Calculated properties

| compound | space group | system | experiment | method | theoretical maximum gap around the Fermi energy [eV] | theoretical energy of the lowest unoccupied state relative to the highest occupied state [eV] |
|---|---|---|---|---|---|---|
| ordered In₀.₅Al₀.₅N | Cm | - | In0.5Al0.5N (alloy, wurtzite, P63mc): optical gap = 2.56 eV (film, sputtered on sapphire, degenerate n-type 10^20-10^21 cm-3, Burstein-Moss shifted) | evGW@r²SCAN | 2.621 | 2.621 |
| Tl₂HgSiSe₄ | I4̄2m | neutral Hg monovacancy (V(Hg)), periodic cell with 32 atoms | - | HSE06 | 1.427 | 0.000 |